Q: What does PBE give for T-La$_2$CuO$_4$ in I4/mmm ((001) biaxial strain, ε$_∥$ = +3%, ε$_⊥$ = 0)?
A: The mean distance to the nearest neighbour is 2.152 Å, the shortest distance from Cu to its first shell of neighbours is 1.967 Å and the longest distance from Cu to its first shell of neighbours is 1.967 Å.

Q: What does LDA give for CdAl2Se4 in Fd-3m?
A: The hole mass (harmonic mean over directions) is 0.565 m_e.